MgCdZn₃S₅ (magnesium cadmium zinc sulfide) (No. 160) by HSE06 => calculated E_g (direct) 2.828 eV
NaBeAs (P63/mmc) by LDA => calculated E_g (direct) 1.306 eV
STe₄Zn₅ (No. 160) by HSE06 => calculated E_g (direct) 1.463 eV, reciprocal of the direction-averaged inverse hole effective mass 0.268 m₀
Y₂S₃ (yttrium sulfide) (No. 15), on the lattice of Sc2S3 by r²SCAN+D3(BJ) => calculated E_g (direct) 1.420 eV; vs experiment: unstrained Y2S3 (monoclinic, P21/m): band gap 2.58 eV
CoAlO₃ (cobalt aluminum oxide) (No. 148) by HSE06 => calculated E_g (direct) 4.459 eV
GaGeP (No. 156) by WC => calculated E_g (direct) 0.708 eV
BaMgSe₂ (barium magnesium selenide) (No. 194) by SCAN => calculated E_g (direct) 2.237 eV
SeSr₄Te₃ (No. 65) by HSE06 => calculated E_g (direct) 2.506 eV